When Ba8In2Ga (C2/m, no. 12) (gap: HSE06, wavelength: 193, period: 100, width: 30, height: 150) is calculated with Meep, on PBEsol, the polarization extinction ratio (PER) of the wire grid at 193 nm is -2.9 dB and the 193 nm transmittance as a wire-grid polarizer is 10 %.
When ZnMn2O4 (I41/amd, no. 141) (gap: G0W0, wavelength: 193, period: 100, width: 30, height: 150) is calculated with Meep, on r2SCAN+U with the gap of VASP's G0W0@r2SCAN, the polarization extinction ratio (PER) of the wire grid at 193 nm is 43.8 dB and the 193 nm transmittance as a wire-grid polarizer is 28 %.
When InAs is calculated with Meep, on r2SCAN+rVV10 with the gap of HSE06, the polarization extinction ratio (PER) of the wire grid at 193 nm is 19.4 dB and the 193 nm transmittance as a wire-grid polarizer is 35 %.
When BaMg2Sn2 (P4/nmm, no. 129) is calculated with Meep, on r2SCAN, the polarization extinction ratio (PER) of the wire grid at 193 nm is 5.5 dB and the 193 nm transmittance as a wire-grid polarizer is 25 %.
When Sm3Co6Sn5 (Immm, no. 71) is calculated with Meep, on r2SCAN, the polarization extinction ratio (PER) of the wire grid at 193 nm is 19.6 dB and the 193 nm transmittance as a wire-grid polarizer is 31 %.
When cubic SrVO3 (Pm-3m, no. 221) is calculated with Meep, on r2SCAN, the polarization extinction ratio (PER) of the wire grid at 193 nm is 16.1 dB and the 193 nm transmittance as a wire-grid polarizer is 36 %.
When GdScO3 (Pnma, no. 62) is calculated with Meep, on r2SCAN+rVV10 with the gap of HSE06, the polarization extinction ratio (PER) of the wire grid at 193 nm is 4.9 dB and the 193 nm transmittance as a wire-grid polarizer is 57 %.
We ran Meep, on r2SCAN on LiPd2Sn (Fm-3m, no. 225) and found that its polarization extinction ratio (PER) of the wire grid at 193 nm is 15.9 dB and its 193 nm transmittance as a wire-grid polarizer is 26 %.
We ran Meep, on r2SCAN+D4 on Sb8S3 (R-3m) and found that its polarization extinction ratio (PER) of the wire grid at 193 nm is 7.1 dB and its 193 nm transmittance as a wire-grid polarizer is 23 %.
When SrCuN (Pnma) is calculated with Meep, on r2SCAN+rVV10 with the gap of HSE06, the polarization extinction ratio (PER) of the wire grid at 193 nm is 16.5 dB and the 193 nm transmittance as a wire-grid polarizer is 27 %.
When AuGaSn (P-6m2) is calculated with Meep, on r2SCAN, the polarization extinction ratio (PER) of the wire grid at 193 nm is 6.9 dB and the 193 nm transmittance as a wire-grid polarizer is 24 %.
When MnPd7 (Fm-3m) is calculated with Meep, on r2SCAN, the polarization extinction ratio (PER) of the wire grid at 193 nm is 7.4 dB and the 193 nm transmittance as a wire-grid polarizer is 22 %.